At the PBEsol level, a (110)-oriented surface of Ti3NbN4 (space group P4/mmm) (4.3 Å film) shows a WF of 2.68 eV.
According to PBEsol, a (001)-oriented surface of AuO2 (space group I4_1/amd) (7.1 Å film) has a WF of 6.46 eV.
According to vdW-DF-cx, a (100)-oriented surface of IrPtSi2 (space group Pmn2_1) (5.3 Å film) has a WF of 5.00 eV.
At the WC level, a Cl_{Te} center (6-fold site) in a sheet of GeIn2Te4 (6.25% Cl) (remark: doubtful) shows a WF of 4.97 eV.